Calculated properties

DFT (PBE) gives a 2D sheet of As₂SeS₂ (+1% in-plane biaxial strain) a hole effective mass mh* harmonically averaged over directions of 0.946 m0, a strain energy of 0.676 meV/atom and a mean in-plane 2D stress (positive = tensile) of 0.222 N/m.

DFT (PBE) gives rhombohedral FeAlBi₂O₆ (space group R3) a highest spin moment of any atom of 3.957 μ_B.